{"formula": "YNiC2 (111)", "sg": "Amm2, orthorhombic", "xc": "r²SCAN", "remark": "on the YNi side of (111), next to Ni and Y", "energy of H2's fragments side by side in r2SCAN [eV]": -0.94}
{"formula": "Zr4Cu2In5 (10-1)", "sg": "P2/m, monoclinic", "xc": "r²SCAN", "remark": "on (10−1), next to In and Zr", "energy of H2's fragments side by side in r2SCAN [eV]": -0.78}
{"formula": "Sc2Ni3P4", "sg": "P-4m2", "case": "(103) surface", "xc": "r²SCAN", "remark": "on the NiP side of (103), next to P and Sc", "energy of H2's fragments side by side in r2SCAN [eV]": -0.71}
{"formula": "SrPdAl6 (001)", "sg": "P4/mmm, tetragonal", "xc": "r²SCAN", "remark": "on (001), next to Al", "energy of H2's fragments side by side in r2SCAN [eV]": -1.31}
{"formula": "BaCu9Si4 (001)", "sg": "I4/mcm, tetragonal", "xc": "r²SCAN", "remark": "on (001), next to Ba and Cu", "energy of H2's fragments side by side in r2SCAN [eV]": 0.09}
{"formula": "Er2MgSe4 (100)", "sg": "Fd-3m, cubic", "xc": "r²SCAN", "remark": "on (100), next to Er, Mg and Se", "energy of H2's fragments side by side in r2SCAN [eV]": 0.03}
{"formula": "MnFePd6 (112)", "sg": "P4/mmm, tetragonal", "xc": "r²SCAN", "remark": "on (112), next to Pd", "energy of H2's fragments side by side in r2SCAN [eV]": -0.98}
{"formula": "TbMgGa (11-21)", "sg": "P-62m, hexagonal", "xc": "r²SCAN", "remark": "on the TbGa side of (11−21), next to Ga, Mg and Tb", "energy of H2's fragments side by side in r2SCAN [eV]": -1.43}
{"formula": "Th2Mn12P7", "sg": "P-6", "case": "(10-10) surface", "xc": "r²SCAN", "remark": "on the Mn2P side of (10−10), next to Mn", "energy of H2's fragments side by side in r2SCAN [eV]": -1.44}
{"formula": "Sr3Mg16 (0001)", "sg": "P6_3/mmc, hexagonal", "xc": "r²SCAN", "remark": "on the Sr3Mg4 side of (0001), next to Mg and Sr", "energy of H2's fragments side by side in r2SCAN [eV]": -1.42}
{"formula": "Ga2SiTe (110)", "sg": "I-42d, tetragonal", "xc": "r²SCAN", "remark": "on (110), next to Ga and Si", "energy of H2's fragments side by side in r2SCAN [eV]": -1.08}
{"formula": "Tc3Ni7 (11-2)", "sg": "C2/m, monoclinic", "xc": "r²SCAN", "remark": "on (11−2), next to Ni and Tc", "energy of H2's fragments side by side in r2SCAN [eV]": -1.29}
{"formula": "Zr4CuAl (211)", "sg": "I422, tetragonal", "xc": "r²SCAN", "remark": "on the ZrCu side of (211), next to Cu and Zr", "energy of H2's fragments side by side in r2SCAN [eV]": -2.13}
{"formula": "LuScO2 (01-12)", "sg": "R-3m, rhombohedral", "xc": "r²SCAN", "remark": "on (01−12), next to Lu and Sc", "energy of H2's fragments side by side in r2SCAN [eV]": -1.88}
{"formula": "Zr5Sn3Si (10-10)", "sg": "P6_3/mcm, hexagonal", "xc": "r²SCAN", "remark": "on (10−10), next to Zr", "energy of H2's fragments side by side in r2SCAN [eV]": -1.26}
{"formula": "Li8In3 (0001)", "sg": "R-3m, rhombohedral", "xc": "r²SCAN", "remark": "on the second side of (0001), next to In and Li", "energy of H2's fragments side by side in r2SCAN [eV]": -0.66}